Calculated properties

wurtzite AlN in P63mc, Ca on Al's site next to Ti on Al's site, charge -1, spin 1/2, about Cs symmetry, nucleus: Al with 4 N at 1.86 to 1.90 Å, 3.12 Å from the atom with the most spin, mean of 2 alike
functional: PBEsol on HSE06 geometries
quadrupole coupling eQVzz/h of ²⁷Al: -2.48 MHz
net spin on the atom (in its Voronoi cell): 0.013 electrons